Crystal	Symmetry	System	Method	Nearest-neighbor distance averaged over all atoms [Å]	Average Cu-site bond length (6 nearest neighbors) [Å]
CuBiO2	R-3m	on the lattice of NaBiO2	GGA-PBE	2.489	2.517